DFT results

formula	space group	theory	result
Ba2CaCrO6	Fm-3m, #225	r²SCAN+U, harmonic	softest zone-centre optic mode frequency (r²SCAN+U, negative when imaginary) 76 cm⁻¹; ω_max(Γ) (r2SCAN+U, no LO-TO splitting) 761 cm⁻¹; min ω_ph(q) over cell-doubling q (r2SCAN+U, < 0 if imaginary) 56 cm⁻¹; r2SCAN+U most negative phonon frequency (0 if no imaginary modes) 0 cm⁻¹; highest lattice vibrational frequency from r2SCAN with a Hubbard U correction 761 cm⁻¹; r²SCAN+U mean phonon frequency ⟨ω⟩ 290 cm⁻¹
K2V(PO4)2	P-3	harmonic phonons (r²SCAN+U, with PBEsol+U's Born charges)	softest zone-centre optic mode frequency (r²SCAN+U, negative when imaginary) 104 cm⁻¹; ω_max(Γ) (r2SCAN+U, no LO-TO splitting) 1158 cm⁻¹; min ω_ph(q) over cell-doubling q (r2SCAN+U, < 0 if imaginary) -28 cm⁻¹; r2SCAN+U most negative phonon frequency (0 if no imaginary modes) -28 cm⁻¹; highest lattice vibrational frequency from r2SCAN with a Hubbard U correction 1165 cm⁻¹
Na2V(PO4)2	P-3	harmonic phonons (r²SCAN+U, with PBEsol+U's Born charges)	softest zone-centre optic mode frequency (r²SCAN+U, negative when imaginary) 85 cm⁻¹; ω_max(Γ) (r2SCAN+U, no LO-TO splitting) 1204 cm⁻¹; min ω_ph(q) over cell-doubling q (r2SCAN+U, < 0 if imaginary) -27 cm⁻¹; r2SCAN+U most negative phonon frequency (0 if no imaginary modes) -27 cm⁻¹; highest lattice vibrational frequency from r2SCAN with a Hubbard U correction 1209 cm⁻¹
TlFeO3	Pnma, #62	harmonic phonons (r²SCAN+U, with PBEsol+U's Born charges)	softest zone-centre optic mode frequency (r²SCAN+U, negative when imaginary) 57 cm⁻¹; ω_max(Γ) (r2SCAN+U, no LO-TO splitting) 618 cm⁻¹; min ω_ph(q) over cell-doubling q (r2SCAN+U, < 0 if imaginary) 48 cm⁻¹; r2SCAN+U most negative phonon frequency (0 if no imaginary modes) 0 cm⁻¹; highest lattice vibrational frequency from r2SCAN with a Hubbard U correction 618 cm⁻¹; r²SCAN+U mean phonon frequency ⟨ω⟩ 301 cm⁻¹